Simulation summary

monoclinic MnGeTe$_{4}$ (C2/m, #12) by DFT (r2SCAN) => calculated band gap 0.00 eV
rhombohedral SnHf$_{3}$O$_{8}$ (R$\bar{3}$m, #166) by DFT (PBEsol) => formation energy -3.10 eV per atom
orthorhombic Au$_{3}$Mg$_{5}$ (Cmmm, #65) by DFT (r2SCAN) => lattice constant a 6.841 Å, lattice constant b 9.368 Å, lattice constant c 4.544 Å, density 8.125 g/cm³, mean distance to the nearest neighbour 2.789 Å
InGa2BSb4 (R3m), at 4 GPa by DFT (PBEsol) => density of states within about 0.2 eV of the Fermi level 0.110 states/eV per atom
monoclinic Nb$_{2}$PdTe$_{6}$ (C2/m, #12), uniaxial strain ∥ [010]: -4.5% by vdW-DF-cx => density of states within about 0.2 eV of the Fermi level 0.237 states/eV per atom
orthorhombic Au$_{2}$Lu (Cmmm, #65), with the lattice vectors of UAu$_{2}$ by BEEF-vdW => calculated band gap 0.00 eV
orthorhombic InAg$_{6}$Cu$_{2}$ (Immm, #71) by r2SCAN+rVV10 => density of states within about 0.2 eV of the Fermi level 0.292 states/eV per atom
C6H11NO2 (Pna21) by HSE06+D3 => mean electron effective mass 1.67 electron masses
tetragonal OCl$_{2}$ (I4$_{1}$/amd, #141), pressure: 1 GPa by rev-vdW-DF2 => calculated smallest direct gap 0.913 eV
monoclinic BePb$_{3}$SSe$_{3}$ (Cm, #8) by HISS => calculated band gap 1.63 eV
hexagonal copper(II) carbodiimide (CuCN$_{2}$) (P6$_{3}$/mmc, #194) by PET-OMat-S (machine-learned potential) (remark: without LO-TO splitting) => highest zone-center phonon frequency 1935 cm⁻¹
tetragonal CrLi$_{2}$NaO$_{4}$ (I$\bar{4}$2m, #121), pressure: 10 GPa by TASK => net magnetic moment 0.12 μB per atom
orthorhombic ordered CuGa$_{0.5}$Al$_{0.5}$Se$_{2}$ (Aem2, #39), +3.6% (001) biaxial strain by DFT (r2SCAN) => energy relative to the unstrained cell 13.06 meV/atom, mean in-plane stress, positive in tension 2.572 GPa
HfO2 (P42/nmc), +3% shear strain between [001] and [110] by r2SCAN0 => calculated band gap 7.52 eV [expt.: unstrained HfO2 (phase not stated): band gap = 5.5 eV (bulk)]
monoclinic C$_{22}$H$_{12}$S$_{2}$ (P2$_{1}$, #4), pressure: 6 GPa by DFT-LDA => calculated band gap 0.92 eV
Zr3VIn2C2 (P3m1) by hybrid DFT (HSE06) => density of states within about 0.2 eV of the Fermi level 0.252 states/eV per atom, shear modulus (Hill average) 95.34 GPa, Young's modulus (Hill average) 230.6 GPa, elastic constant C11 272.7 GPa, elastic constant C12 67.72 GPa, elastic constant C13 64.63 GPa
Ag3NbS2Se2 (Cmm2) by hybrid DFT (HSE06) => volume 29.6 Å³ per atom
hexagonal InCr$_{2}$C (P6$_{3}$/mmc, #194) by PBEsol+SOC => net magnetic moment 0.31 μB per atom
tetragonal FeZrSi (P4/nmm, #129), with the lattice vectors of LuFeSi by DFT (PBEsol) => bulk modulus 106 GPa
monoclinic ordered BiSe$_{1.75}$S$_{0.25}$ (Cm, #8), uniaxial strain ∥ [010]: -0.8% by r2SCAN+D3(BJ) => lattice constant a 16.72 Å, lattice constant b 4.110 Å, lattice constant c 12.03 Å, density 7.203 g/cm³, mean distance to the nearest neighbour 2.586 Å, shortest distance from Se to its first shell of neighbours 2.351 Å
trigonal Al$_{2}$Li$_{3}$PdZr$_{2}$ (P3m1, #156) by SOGGA => density of states within about 0.2 eV of the Fermi level 0.586 states/eV per atom
tetragonal CoRuW$_{2}$ (P4/mmm, #123) by DFT (PBEsol) => bulk modulus 318 GPa
orthorhombic NiO$_{2}$F (C222$_{1}$, #20) by DFT (r2SCAN) => bulk modulus 117 GPa
monoclinic GaSrP$_{2}$O$_{8}$ (C2/m, #12) by OFR2 (remark: doubtful: it includes the strain energy of another functional's geometry) => formation energy -2.25 eV per atom